Compound, Space group, Functional, Result
Y2Ta3Si4, #14, r2SCAN meta-GGA, imaginary part of the interband dielectric function at 3 eV 14; imaginary part of the interband dielectric function at 5 eV 10
Sc6NiPd5, #71, r2SCAN meta-GGA, imaginary part of the interband dielectric function at 3 eV 5.2; imaginary part of the interband dielectric function at 5 eV 14
CrMnRhZn, #216, r2SCAN meta-GGA, imaginary part of the interband dielectric function at 0.5 eV 45; imaginary part of the interband dielectric function at 0.75 eV 37; imaginary part of the interband dielectric function at 1 eV 27; imaginary part of the interband dielectric function at 1.25 eV 24; imaginary part of the interband dielectric function at 1.5 eV 24; imaginary part of the interband dielectric function at 2 eV 17
ε-Cu3Sb, -, r2SCAN meta-GGA, imaginary part of the interband dielectric function at 0.5 eV 54; imaginary part of the interband dielectric function at 0.75 eV 51; imaginary part of the interband dielectric function at 1 eV 50; imaginary part of the interband dielectric function at 1.25 eV 37; imaginary part of the interband dielectric function at 1.5 eV 33; imaginary part of the interband dielectric function at 2 eV 30